DFT results

| Crystal | Symmetry | Theory | Density of states at the Fermi energy [per eV per atom] |
|---|---|---|---|
| AsPt4Sb3Sr2 | P-4m2, #115 | DFT-r2SCAN | 0.47 |
| Al2BaZn2 | I4/mmm, #139 | DFT-r2SCAN | 0.46 |
| InSc2Y | I-4m2, #119 | DFT-r2SCAN | 0.47 |
| Sr3Cr2O6 | I4/mmm | r2SCAN+U | 0.018 |
| Fe4Ga | I4/m | DFT-r2SCAN | 0.62 |
| MnPt2W | P4/mmm, #123 | DFT-r2SCAN | 0.58 |
| Fe2Se4V | Cm, #8 | r2SCAN+rVV10 | 0.48 |
| Sc2GeSb | Cmcm | DFT-r2SCAN | 0.33 |
| CoIrSe6 | P-1, #2 | DFT-r2SCAN | 0.069 |
| In2MgRh3 | Cmmm, #65 | DFT-r2SCAN | 0.25 |
| L21 CrRu2Sn | - | DFT-r2SCAN | 0.039 |
| MgTiPd2Cu2Al2 | P-4m2 | DFT-r2SCAN | 0.39 |
| SrSc4Ni5 | P4/mmm | DFT-r2SCAN | 0.59 |
| Am7O12 | R-3 | DFT-r2SCAN | 0.39 |
| IrNbNiV | Pmmm, #47 | DFT-r2SCAN | 0.68 |
| Au3Ba2CuSb4 | P-4m2, #115 | r2SCAN+rVV10 | 0.33 |
| AsBaIr | P213, #198 | r2SCAN+rVV10 | 0.26 |
| LaSiTi | P4/nmm, #129 | DFT-r2SCAN | 0.50 |
| Ca5In2Si2 | Cmce, #64 | DFT-r2SCAN | 0.63 |